Simulation summary

We ran PBEsol on a slab model of the (110) surface of La3PdZn (about 10 Å thick (on the ordered crystal's own axes), with Ce for the outermost La) and found that its work function is 3.13 eV.

We ran PBEsol on a (100)-oriented HfNbTi2O8 surface (space group Cmmm) (9.9 Å film) and found that its work function is 4.37 eV.

When a (11-20)-oriented MnNiF6 surface (space group R-3) (7.4 Å film) is calculated with r2SCAN, the work function is 8.30 eV.

We ran PBEsol on a (110)-oriented La3Pt2NiZnSn2 surface (space group Amm2) (7.8 Å film) and found that its work function is 2.90 eV.